| Crystal | Space group | Case | Theory | Remark | Result |
|---|---|---|---|---|---|
| Ti2Ga | I4/mmm, No. 139 | neutral titanium on the gallium site, 27-atom host supercell | PBEsol | - | density of states within about 0.4 eV of the Fermi level 1.035 states/eV per atom |
| ZrN | I4/mmm, No. 139 | neutral vacant zirconium site, biaxially strained by +1.6% in the (001) plane, cell of 32 atoms | r2SCAN | - | density of states within about 0.4 eV of the Fermi level 0.318 states/eV per atom |
| BaMnAl3 | Pm-3m, No. 221 | neutral vacant aluminum site, 40-atom host supercell | PBEsol+SOC | - | density of states within about 0.4 eV of the Fermi level 0.494 states/eV per atom; largest orbital moment on one atom, in size 0.023 μB |
| Co3Si | I4/mmm, No. 139 | - | PBEsol | doubtful | density of states within about 0.4 eV of the Fermi level 1.270 states/eV per atom |
| V9Mo2 | C2/m | Zr substituting for V (site 3 of 5), 5.56% Zr | rev-vdW-DF2 | - | density of states within about 0.4 eV of the Fermi level 1.346 states/eV per atom |
| Zr6MnSi2 | P31m, No. 157 | neutral interstitial manganese, 27-atom host supercell | r2SCAN | - | density of states within about 0.4 eV of the Fermi level 0.837 states/eV per atom |
| Ti5Pt4Pd | P4/mmm, No. 123 | neutral palladium on the platinum site (site 1 of 2), 40-atom host supercell | BEEF-vdW | - | density of states within about 0.4 eV of the Fermi level 1.077 states/eV per atom |
| Ta5Al3 | Fmmm | - | HSE03 | - | density of states within about 0.4 eV of the Fermi level 0.416 states/eV per atom |
| TiNbAl6 | P4/mmm, No. 123 | - | N12-SX | - | density of states within about 0.4 eV of the Fermi level 0.453 states/eV per atom |
| Y3Pt2Au3 | P31m | Lu substituting for Y, 1 in 9 | HISS | - | density of states within about 0.4 eV of the Fermi level 0.443 states/eV per atom |
| Sc2GeSe | R-3m | - | HSE06 | - | density of states within about 0.4 eV of the Fermi level 0.157 states/eV per atom |
| ScMn3Ni8 | P3m1, No. 156 | copper substituting for nickel (site 1 of 4), on 1 of 24 sublattice sites | PBEsol | - | density of states within about 0.4 eV of the Fermi level 0.922 states/eV per atom; spin polarisation near the Fermi level -32.42 %; net spin moment of the cell 42.3 μB; largest spin moment on one atom 3.666 μB |
| Hf3V3Ag4 | Amm2, No. 38 | - | LDA | - | density of states within about 0.4 eV of the Fermi level 0.948 states/eV per atom |
| Mg3HfNi4 | P4/mmm, No. 123 | neutral interstitial hydrogen atom, 32-atom host supercell | HSE12s | - | density of states within about 0.4 eV of the Fermi level 0.430 states/eV per atom |
| Nb3Al5 | P4/mmm, No. 123 | germanium substituting for aluminum (next to 6 Al and 6 Nb), on 1 of 20 sublattice sites | rSCAN | - | density of states within about 0.4 eV of the Fermi level 0.419 states/eV per atom |
| SrCuMnSe3 | P21/m, No. 11 | neutral vacant selenium site (next to 3 Mn), 24-atom host supercell | EV93 | - | density of states within about 0.4 eV of the Fermi level 0.355 states/eV per atom; spin polarisation near the Fermi level 78.85 %; net spin moment of the cell 18.04 μB; largest spin moment on one atom 4.135 μB |
| Hf5CuZn4 | P4/mmm, No. 123 | - | optB88-vdW | - | density of states within about 0.4 eV of the Fermi level 0.671 states/eV per atom |
| As3Se4 | - | sheet | r2SCAN+SOC | doubtful | density of states within about 0.4 eV of the Fermi level 0.354 states/eV per atom |
| Fe2Co5Si | Pbam | neutral Si-on-Fe antisite, 32-atom cell | LDA | - | density of states within about 0.4 eV of the Fermi level 0.929 states/eV per atom; spin polarisation near the Fermi level -25.12 %; net spin moment of the cell 39.4 μB; largest spin moment on one atom 2.551 μB |
| Co4AgSe8 | I-4m2, No. 119 | neutral interstitial selenium, 26-atom host supercell | MGGAC | - | density of states within about 0.4 eV of the Fermi level 0.341 states/eV per atom |
| Y2PtSi | Amm2, No. 38 | neutral vacant silicon site, 24-atom host supercell | HSE06 | - | density of states within about 0.4 eV of the Fermi level 0.401 states/eV per atom |
| Ba8Pt3S | R-3m, No. 166 | strontium substituting for barium (next to 2 Pt and 1 S), with 12.5% strontium | mBEEF | - | density of states within about 0.4 eV of the Fermi level 0.692 states/eV per atom |
| Nb6Mo5Mn | Immm, No. 71 | - | r2SCAN+rVV10 | - | density of states within about 0.4 eV of the Fermi level 0.650 states/eV per atom |
| HfCoSi | Pnma, No. 62 | - | optB88-vdW | - | density of states within about 0.4 eV of the Fermi level 0.684 states/eV per atom |